Simulation summary

[SevenNet-0 (machine-learned potential)] Na2SnCl5F [No. 8] (remark: doubtful: the cell and its end members may not have kept one structure): energy of mixing from Na2SnF6 and Na2SnCl6 in the P-31m structure = 13.53 meV/atom